Simulation summary

Crystal & Space group & System & Functional & Vacuum work function [eV] \\
\hline
Hf2Ga5 & P4/mbm & (100)-oriented surface, 9.3 Å film & LDA & 4.21 \\
HfRu2Ge & Fm-3m & (110)-oriented surface, 6.6 Å film & PBEsol & 4.34 \\
InBiO2 & P63/mmc & (10-10) surface, 14.5 Å film & HSE06 & 4.06 \\
Pt3AuZn4 & P4/mmm & (110)-oriented surface, 4.0 Å film & PBEsol & 4.83 \\
Pd5Zn4Al & P4/mmm & (101)-oriented surface, 9.0 Å film & HISS & 4.14 \\
HfTa4Ir5 & P4/mmm & (110)-oriented surface, 6.1 Å film & r²SCAN & 4.51 \\
Hf2NiC & Cmcm & (110)-oriented surface, 16.4 Å film & r²SCAN & 3.39 \\
Fe4IrAl5 & P4/mmm & (110)-oriented surface, 4.1 Å film & r²SCAN & 4.54 \\